Computed values

| Compound | Symmetry | Theory | Result |
|---|---|---|---|
| trirutile magnesium bismuthate | - | r²SCAN | root-mean-square displacement of Bi along one axis at 0 K 0.027 Å; root-mean-square displacement of Mg along one axis at 0 K 0.050 Å; root-mean-square displacement of O along one axis at 0 K 0.058 Å |
| BaSnSi2O6 | Cmcm | r²SCAN | root-mean-square displacement of Ba along one axis at 0 K 0.037 Å; root-mean-square displacement of Sn along one axis at 0 K 0.036 Å; root-mean-square displacement of Si along one axis at 0 K 0.041 Å; root-mean-square displacement of O along one axis at 0 K 0.060 Å |
| MoYSr2O6 double perovskite | - | r²SCAN+U | root-mean-square displacement of Sr along one axis at 0 K 0.042 Å; root-mean-square displacement of Y along one axis at 0 K 0.034 Å; root-mean-square displacement of Mo along one axis at 0 K 0.031 Å; root-mean-square displacement of O along one axis at 0 K 0.061 Å |
| tetragonal NdOCl (neodymium oxychloride) | P4/nmm | r²SCAN | root-mean-square displacement of Nd along one axis at 0 K 0.032 Å; root-mean-square displacement of O along one axis at 0 K 0.054 Å; root-mean-square displacement of Cl along one axis at 0 K 0.057 Å |
| monoclinic MgCaSrSi2O7 | P2_1 | r²SCAN | root-mean-square displacement of Sr along one axis at 0 K 0.042 Å; root-mean-square displacement of Ca along one axis at 0 K 0.054 Å; root-mean-square displacement of Mg along one axis at 0 K 0.050 Å; root-mean-square displacement of Si along one axis at 0 K 0.043 Å; root-mean-square displacement of O along one axis at 0 K 0.061 Å |
| triclinic VIn2MgO6 | P1 | r²SCAN+U | root-mean-square displacement of Mg along one axis at 0 K 0.050 Å; root-mean-square displacement of In along one axis at 0 K 0.033 Å; root-mean-square displacement of V along one axis at 0 K 0.037 Å; root-mean-square displacement of O along one axis at 0 K 0.054 Å |
| orthorhombic PbRb3Cl5 | Pnma | r²SCAN+rVV10 | root-mean-square displacement of Rb along one axis at 0 K 0.055 Å; root-mean-square displacement of Pb along one axis at 0 K 0.041 Å; root-mean-square displacement of Cl along one axis at 0 K 0.067 Å |
| tetragonal NiRb2O2 | I4/mmm | r²SCAN+U | root-mean-square displacement of Rb along one axis at 0 K 0.052 Å; root-mean-square displacement of Ni along one axis at 0 K 0.052 Å; root-mean-square displacement of O along one axis at 0 K 0.074 Å |
| orthorhombic Rh2BaGe4S6 | Pbca | r²SCAN | root-mean-square displacement of Ba along one axis at 0 K 0.041 Å; root-mean-square displacement of Rh along one axis at 0 K 0.031 Å; root-mean-square displacement of Ge along one axis at 0 K 0.039 Å; root-mean-square displacement of S along one axis at 0 K 0.049 Å |
| BaAg2Se2 | Pnma | r²SCAN+rVV10 | root-mean-square displacement of Ag along one axis at 0 K 0.051 Å; root-mean-square displacement of Ba along one axis at 0 K 0.043 Å; root-mean-square displacement of Se along one axis at 0 K 0.047 Å |
| Rb2CaEuSb2 | P-4m2 | r²SCAN+rVV10 | root-mean-square displacement of Rb along one axis at 0 K 0.063 Å; root-mean-square displacement of Ca along one axis at 0 K 0.056 Å; root-mean-square displacement of Eu along one axis at 0 K 0.041 Å; root-mean-square displacement of Sb along one axis at 0 K 0.044 Å |
| monoclinic Ni2SiP4O14 | C2/c | r²SCAN+U | root-mean-square displacement of Ni along one axis at 0 K 0.042 Å; root-mean-square displacement of Si along one axis at 0 K 0.040 Å; root-mean-square displacement of P along one axis at 0 K 0.040 Å; root-mean-square displacement of O along one axis at 0 K 0.058 Å |
| Pd5Al3 | Pbam | r²SCAN | root-mean-square displacement of Pd along one axis at 0 K 0.037 Å; root-mean-square displacement of Al along one axis at 0 K 0.053 Å |
| tetragonal Gd2VO8As | I-4m2 | r²SCAN | root-mean-square displacement of Gd along one axis at 0 K 0.031 Å; root-mean-square displacement of V along one axis at 0 K 0.036 Å; root-mean-square displacement of As along one axis at 0 K 0.034 Å; root-mean-square displacement of O along one axis at 0 K 0.060 Å |
| triclinic CuMg2P2O8 | P-1 | r²SCAN | root-mean-square displacement of Cu along one axis at 0 K 0.041 Å; root-mean-square displacement of Mg along one axis at 0 K 0.051 Å; root-mean-square displacement of P along one axis at 0 K 0.039 Å; root-mean-square displacement of O along one axis at 0 K 0.055 Å |
| tetragonal BiMgK | P4/nmm | r²SCAN+rVV10 | root-mean-square displacement of K along one axis at 0 K 0.067 Å; root-mean-square displacement of Mg along one axis at 0 K 0.063 Å; root-mean-square displacement of Bi along one axis at 0 K 0.038 Å |
| orthorhombic Ir3RuO8 | Immm | r²SCAN | root-mean-square displacement of Ru along one axis at 0 K 0.027 Å; root-mean-square displacement of Ir along one axis at 0 K 0.023 Å; root-mean-square displacement of O along one axis at 0 K 0.048 Å |
| tetragonal CoGa2S4 (cobalt thiogallate) | I-42m | r²SCAN | root-mean-square displacement of Co along one axis at 0 K 0.046 Å; root-mean-square displacement of Ga along one axis at 0 K 0.043 Å; root-mean-square displacement of S along one axis at 0 K 0.051 Å |
| cubic BiPdGd | F-43m | r²SCAN+rVV10 | root-mean-square displacement of Gd along one axis at 0 K 0.033 Å; root-mean-square displacement of Pd along one axis at 0 K 0.040 Å; root-mean-square displacement of Bi along one axis at 0 K 0.031 Å |
| WC-type NbN | P-6m2 | r²SCAN | root-mean-square displacement of Nb along one axis at 0 K 0.027 Å; root-mean-square displacement of N along one axis at 0 K 0.049 Å |
| delafossite AgLuO2 | - | r²SCAN | root-mean-square displacement of Ag along one axis at 0 K 0.048 Å; root-mean-square displacement of Lu along one axis at 0 K 0.032 Å; root-mean-square displacement of O along one axis at 0 K 0.054 Å |
| trigonal CoYTeO6 | P-31c | r²SCAN+U | root-mean-square displacement of Y along one axis at 0 K 0.036 Å; root-mean-square displacement of Co along one axis at 0 K 0.033 Å; root-mean-square displacement of Te along one axis at 0 K 0.028 Å; root-mean-square displacement of O along one axis at 0 K 0.052 Å |
| trigonal VIn2Te4 | P-3m1 | r²SCAN+rVV10 | root-mean-square displacement of In along one axis at 0 K 0.043 Å; root-mean-square displacement of V along one axis at 0 K 0.047 Å; root-mean-square displacement of Te along one axis at 0 K 0.041 Å |
| triclinic K3ReO2C4N4 | P-1 | r²SCAN | root-mean-square displacement of K along one axis at 0 K 0.068 Å; root-mean-square displacement of Re along one axis at 0 K 0.039 Å; root-mean-square displacement of C along one axis at 0 K 0.069 Å; root-mean-square displacement of O along one axis at 0 K 0.070 Å; root-mean-square displacement of N along one axis at 0 K 0.085 Å |